Computed values

Zr2PtNiSi4 (Pm) was studied in PET-OMat-S (machine-learned potential) (remark: without LO-TO splitting), where its ω_max(Γ) equals 363 1/cm.

Within MACE-MPA-0 (machine-learned potential), Mg5Cd3 (Cmmm) (remark: without LO-TO splitting) is found to have an ω_max(Γ) of 217 1/cm.

Within DFT-HSE06, Ta3CrAl2C2 (P3m1) (remark: without LO-TO splitting) is found to have an ω_max(Γ) of 707 1/cm.

Within SevenNet-l3i5 (machine-learned potential), RuSbP (Pmn2_1) (remark: without LO-TO splitting) is found to have an ω_max(Γ) of 394 1/cm.

Within MACE-MPA-0 (machine-learned potential), Sr2Au2Bi (Immm) (remark: doubtful: it relaxed to a cell whose proportions differ from the given one's by over 8%; without LO-TO splitting) is found to have an ω_max(Γ) of 117 1/cm.

Within SevenNet-l3i5 (machine-learned potential), Mn2FeSi (F-43m) (remark: without LO-TO splitting) is found to have an ω_max(Γ) of 325 1/cm.

Within SevenNet-l3i5 (machine-learned potential), Sc2Cr2CSi2 (C2/m) (remark: doubtful: it relaxed to a cell whose proportions differ from the given one's by over 8%; without LO-TO splitting) is found to have an ω_max(Γ) of 651 1/cm.

Within DFT (LDA), AuAlS2 (I-42d) (remark: without LO-TO splitting) is found to have an ω_max(Γ) of 459 1/cm.

Within PET-OMat-S (machine-learned potential), TbMnSb2 (P4/nmm) (remark: without LO-TO splitting) is found to have an ω_max(Γ) of 178 1/cm.

Within SevenNet-0 (machine-learned potential), Hf3Co2V2Si5 (Pmm2) (remark: without LO-TO splitting) is found to have an ω_max(Γ) of 512 1/cm.

Within PET-OMat-S (machine-learned potential), Pb2CaB2Se6 (C2/m) (remark: without LO-TO splitting) is found to have an ω_max(Γ) of 721 1/cm.

Within PET-OMat-S (machine-learned potential), TaVSi3C5 (P3m1) (remark: without LO-TO splitting) is found to have an ω_max(Γ) of 813 1/cm.